DFT results

An O atom (neighbours Ga at 1.86 Å (which has 4 O), In at 2.11 Å (3 O), In at 2.22 Å (5 O); 4.03 Å from the defect) at an O vacancy holding one H (charge 0; as H on metal; the missing O was bonded to 2 In and 1 Ga; nearest metals In at 2.0 Å, In at 2.1 Å, Ga at 2.2 Å, Ga at 3.4 Å and In at 3.5 Å) in a-InGaZnO$_4$ (cooling rate 270 K/ps) was studied in DFT-r2SCAN (remark: a learned potential made the glass; the structure isn't a minimum in HSE06; this form is never the stable one in HSE06), where its site-projected s spin magnetisation (PAW sphere) equals 0.004 electrons and its on-site p spin magnetisation within the PAW radius equals 0.047 electrons.